Calculated properties

| compound | space group | case | theory | remark | work function [eV] | observed |
|---|---|---|---|---|---|---|
| V8AlGe2 | C2/m | (001) surface, 5.6 Å film | hybrid DFT (HSE06) | doubtful: a missing or small moment may come from starting with too little spin, or none | 3.63 | - |
| LaAg2Zn2(100) | I4/mmm, No. 139 | t_film = 8.5 Å | HSE12s | - | 3.44 | - |
| PtAg2(10-11) | P-3m1, No. 164 | t_film = 6.9 Å | HISS | - | 4.53 | - |
| Mg2Si(10-10) | P-62m, No. 189 | t_film = 18.2 Å | hybrid DFT (HSE06) | - | 3.68 | - |
| PdZn3(100) | I4/mmm, No. 139 | t_film = 3.7 Å | r²SCAN+SOC | - | 4.31 | - |
| MgBi2(100) | C2/m, No. 12 | t_film = 10.2 Å | DFT (PBEsol) | - | 4.26 | - |
| PbS(11-20) | P63/mmc, No. 194 | t_film = 6.1 Å | DFT-LDA | - | 4.48 | PbS (Fm-3m): work function 4.8 eV |
| InSnSb | P63mc | (11-20) surface, 4.2 Å film | DFT (PBEsol) | - | 4.26 | - |
| FeIrCo4(110) | Pmmm, No. 47 | t_film = 8.2 Å | DFT (r2SCAN) | not the ground state | 5.18 | - |
| VIr3In2 | P4/mmm | (101) surface, 5.6 Å film | DFT (r2SCAN) | - | 4.35 | - |
| EuC2(100) | I4/mmm, No. 139 | t_film = 7.6 Å | DFT (r2SCAN) | - | 3.43 | - |
| Zr2CoGa(010) | P21/m, No. 11 | t_film = 5.6 Å | DFT-LDA | - | 3.75 | - |
| In2Te | - | (100)-oriented film, thickness t ≈ 9 Å | DFT (r2SCAN) | doubtful | 4.16 | - |
| GdPt2Si2 | P4/nmm | (100) surface, 6.3 Å film | HSEsol | - | 4.41 | - |
| Rb2Pd3S4(010) | Fddd, No. 70 | t_film = 8.0 Å | DFT-LDA | - | 4.57 | - |
| Ru2Ni(001) | Cmcm, No. 63 | t_film = 6.3 Å | DFT (PBEsol) | - | 5.23 | - |
| PtZnIn | - | (110)-oriented film, approximately 11 Å thick, with Sn on the outermost In sites | DFT (PBEsol) | - | 4.48 | - |
| Fe2Ge | - | (110)-oriented film, approximately 11 Å thick, with Ru on the outermost Fe sites | HISS | doubtful | 4.62 | - |
| Sc3BiTe2(110) | I4/mmm, No. 139 | t_film = 11.7 Å | DFT-LDA | - | 3.89 | - |
| Zr2Co2Sn(110) | Cmmm, No. 65 | t_film = 14.9 Å | hybrid DFT (HSE06) | - | 3.47 | - |
| Hf2Rh2Au(101) | P4/mbm, No. 127 | t_film = 10.3 Å | DFT (r2SCAN) | - | 3.73 | - |
| SrPtAl2(11-20) | R-3m, No. 166 | t_film = 8.6 Å | hybrid DFT (HSE06) | - | 3.65 | - |
| GaAl2PAs2(100) | Immm, No. 71 | t_film = 7.2 Å | DFT-LDA | - | 5.14 | - |
| TaSeTe | P3m1, No. 156 | two-dimensional structure, 4L | HISS | doubtful | 4.89 | - |
| half-Heusler LiGaSi(110) | - | t_film = 10.3 Å | hybrid DFT (HSE06) | - | 4.16 | - |
| SnSb3Te6 | - | I incorporated on the Te sublattice (ITe) (site 3 of 6) in a sheet, sublattice concentration 1/12 | DFT (PBEsol) | doubtful | 4.80 | - |
| La6GaSn2 | - | (10-10)-oriented film, ca. 7 Å thick, in the ordered crystal's own setting, outermost La sites occupied by Sc | DFT-LDA | - | 3.52 | - |
| TaMo2 | P4/mmm | (110) surface, 4.5 Å film | DFT-LDA | - | 4.73 | - |
| Y2Pd2Au(100) | P4/mbm, No. 127 | t_film = 3.7 Å | DFT (PBEsol) | - | 3.69 | - |
| TaWS3Se | - | two-dimensional structure | vdW-DF3-opt1 | doubtful | 5.77 | - |
| Cu8Si(100) | I4/mmm, No. 139 | t_film = 11.3 Å | hybrid DFT (HSE06) | - | 4.25 | - |
| Ta2WC3(001) | I4/mmm, No. 139 | t_film = 6.6 Å | r²SCAN+rVV10+SOC | - | 3.65 | - |